Calculated properties

HCHO* → CH₂* + O* on EtCp-precovered Ru(0001) (1.9 EtCp/nm²), 1.59 nm² cell / harmonic transition-state theory on RPBE//rev-vdW-DF2 / log₁₀ of the forward rate constant kf (s⁻¹) at 200 °C: 0.1 / log₁₀ of the forward rate constant kf (s⁻¹) at 300 °C: 2.4 / log₁₀ of the forward rate constant kf (s⁻¹) at 400 °C: 4.1 / log10 of the backward rate constant in site⁻¹ s⁻¹ at 300 °C and unit coverages: -2.4
decomposition of surface-bound COOH to surface-bound CO₂ and hydrogen adatom on Mo(110) / harmonic transition-state theory on optB88-vdW//rev-vdW-DF2 (remark: the same calculation in rev-vdW-DF2 missed its lab check on barriers) / log₁₀ of the forward rate constant kf (s⁻¹) at 200 °C: 6.8 / log₁₀ of the forward rate constant kf (s⁻¹) at 300 °C: 7.8 / log₁₀ of the forward rate constant kf (s⁻¹) at 400 °C: 8.6 / log10 of the backward rate constant in site⁻¹ s⁻¹ at 300 °C and unit coverages: -0.1